Calculated properties

crystal & space group & case & functional & remark & result \\
\hline
S4 Se2 Sn1 W2 & P1, #1 & chlorine substitutional on sulfur (ClS) (site 4 of 4), 1 in 16 & HSE06 & doubtful: it includes the strain energy of another functional's geometry & substitution energy E_sub 0.07 eV \\
ordered Zn0.2Cd0.8Se & I-4, #82 & - & mBJ & - & median energy of optical transitions 6.106 eV \\
As1 Ba2 Ga1 P1 & Pmmn, #59 & (1 0 0) face, 4.3 Å film & PBEsol & - & surface formation energy 0.57 J m⁻² \\
hafnium niobium carbide (Hf2NbC3) & P-3m1, #164 & scandium substitutional on niobium (ScNb), 1 in 4 & r²SCAN & - & substitution energy E_sub -0.44 eV \\
nickel copper tin antimonide (Ni6Cu3Sn2Sb) & P-3m1, #164 & (10-10) face, 10.8 Å film & optPBE-vdW & - & calculated E_gap 0.00 eV \\
lanthanum gold germanide (La2AuGe) & P4/mmm, #123 & (1 1 0) face, 5.1 Å film & MACE-MPA-0 (machine-learned potential) & - & surface formation energy 0.63 J m⁻² \\
intermetallic CoPt2 & I4/mmm, #139 & (1 1 0) face, 9.6 Å film & r²SCAN & - & surface formation energy 2.24 J m⁻² \\
Pb3 S2 Te1 & C2/c, #15 & - & PBEsol & - & direction-averaged hole mass m_h (harmonic mean) 0.116 m₀; arithmetic mean of the Voigt and Reuss shear moduli 27.58 GPa; VRH Young's modulus 70.20 GPa; VRH Poisson's ratio 0.273; speed of sound (longitudinal, polycrystalline) 3.325 km s⁻¹ \\
intermetallic Zr3Fe2Cu & P4/mmm, #123 & - & LDA & - & DOS near E_F (about ±0.4 eV) 0.826 states/eV per atom \\
Fr2RbSb & P63/mmc & (0001) surface, 12.0 Å film & HSE06 & - & calculated E_gap 0.46 eV \\
ScNiP & Pnma & - & PBEsol & - & DOS near E_F (about ±0.4 eV) 0.277 states/eV per atom \\
titanium aluminum antimonide (Ti4AlSb) & - & film with its surfaces parallel to the (110) planes, about 10 Å thick (on the ordered crystal's own axes), with Sc for the outermost Ti & PBEsol & - & mean nearest-neighbour distance 2.819 Å; thickness between the outermost atoms 9.319 Å; substituent–host NN distance in the slab 2.859 Å \\